DFT results

DFT (r2SCAN) gives orthorhombic BaAgAl2 intermetallic [Cmcm] an Im ε_inter at ħω = 0.5 eV of 42, an Im ε_inter at ħω = 0.75 eV of 23, an Im ε_inter at ħω = 1 eV of 20, an Im ε_inter at ħω = 1.25 eV of 15, an Im ε_inter at ħω = 1.5 eV of 14 and an Im ε_inter at ħω = 2 eV of 16.
hybrid DFT (HSE06) predicts that monoclinic C8H14O10S2 [P2_1] has a theoretical smallest direct gap of 6.39 eV and a theoretical band gap including spin-orbit coupling of 6.26 eV.
DFT (r2SCAN) gives tetragonal scandium bismuth antimonide Sc8BiSb5 [I-4] a nearest-neighbour bond length d(Sc–Sb) of 2.95 angstrom and a nearest-neighbour bond length d(Sc–Bi) of 3.01 angstrom.
DFT (r2SCAN) gives orthorhombic La3Ir intermetallic [Pnma] a La 5d partial density of states at the Fermi level per eV per La atom of 0.96, a La 4f partial density of states at the Fermi level per eV per La atom of 0.088 and an Ir 5d partial density of states at the Fermi level per eV per Ir atom of 0.22.